| crystal | theory | remark | distance to the nearest Ag atom (at its lowest site) [Å] | height above the clean surface's outermost atom (at its lowest site) [Å] | Bader charge (at its lowest site) [e] | magnitude of its Hirshfeld spin moment (at its lowest site) [μB] |
|---|---|---|---|---|---|---|
| Ir/Ag(100) (single adatom) | r2SCAN+rVV10 | functionals disagree on its spin | 2.61 | 1.45 | -0.35 | 1.07 |